First-principles data

Experimentally, AlAs (zinc blende, F-43m) has an electron mass of 0.71 m_e (density-of-states). With DFT (PBEsol), we obtain for wurtzite AlAs (remark: doubtful) an electron effective mass of 0.31 m_e.
With MACE-MPA-0 (machine-learned potential), we obtain for MnFe5 (P-3m1) (+0.75% biaxial strain in the (0001) plane) an energy relative to the unstrained cell of 1.369 meV/atom and a mean in-plane stress, positive in tension of 2.526 GPa.
Calculations on bismuth aluminum oxide (BiAlO3) (R32) with HSEsol yield a computed band gap of 2.10 eV.
Calculations on cadmium cobalt oxide (CdCo3O4) (Pm-3m) with PET-OMat-S (machine-learned potential) (remark: not the ground state) yield a lowest optical phonon at the zone centre (negative if imaginary) of 98.44 cm⁻¹.